| compound | space group | case | theory | remark | result |
|---|---|---|---|---|---|
| CsKNa2Te2 | P-3m1 | - | PBEsol | - | CBM effective mass 0.21 mₑ |
| Cu3Au-type Ni3Sn | - | Na_Ni center, substitution level 1/24 | r2SCAN | - | substitution energy E_sub 1.78 eV |
| CaCu2O3 | Pmmn | Co substituting for Ca, 1 in 8 | r2SCAN | doubtful | D(E) averaged from about 0.4 eV below to about 0.4 eV above E_F 0.184 states/eV per atom; cell spin magnetic moment 1.617 μ_B |
| TaSn3S6Se2 | - | Vac_Sn (q = 0) center (next to 6 S) in a sheet, periodic cell with 36 atoms | WC | doubtful | vacuum work function 6.04 eV |
| NbPd6Cu | P4/mmm | - | r²SCAN+D3(BJ) | - | D(E) averaged from about 0.4 eV below to about 0.4 eV above E_F 0.694 states/eV per atom |
| Hf2Ti2VN5 | R-3m | Hf_V (q = 0) center, periodic cell with 40 atoms | r2SCAN | - | D(E) averaged from about 0.4 eV below to about 0.4 eV above E_F 0.418 states/eV per atom |
| CaTi2O4 | Cmcm | Ba_Ca center, with 25% barium | r2SCAN | - | D(E) averaged from about 0.4 eV below to about 0.4 eV above E_F 0.415 states/eV per atom |
| MgScGa | P31m | Sn substituting for Ga (next to 6 Mg and 3 Sc), 1 in 9 | MS0 | doubtful: it includes the strain energy of another functional's geometry | substitution energy E_sub 0.24 eV |
| Cd3ZnO4 | Pmn21 | Au substituting for Cd (site 1 of 2), 1 in 12 | GAM | - | cell spin magnetic moment 0.999 μ_B; maximum site-projected spin moment 0.315 μ_B |
| K2MnHgCl6 | P-1 | (110)-oriented surface, 7.2 Å thick film | PBEsol | not the ground state; doubtful: the cells may differ in a second way, such as a distortion that only some of them made, so their differences needn't come from the stated change | calculated bandgap energy 2.00 eV |
| Ti6HfCN6 | R3m | O substituting for N (site 6 of 6), 16.7% O | MS1 | - | D(E) averaged from about 0.4 eV below to about 0.4 eV above E_F 0.409 states/eV per atom |
| Y6RhIn2 | P-62m | - | v2-sregTM | - | D(E) averaged from about 0.4 eV below to about 0.4 eV above E_F 1.337 states/eV per atom |